Calculated properties

Ca6N2Se3 [#167] (T/K = 300) was studied in DFT (r2SCAN), where its lattice thermal conductivity within one 100 nm grain (a) equals 1.6 W/(m K), its lattice thermal conductivity within one 100 nm grain (b) equals 1.6 W/(m K) and its lattice thermal conductivity within one 100 nm grain (c) equals 3.0 W/(m K).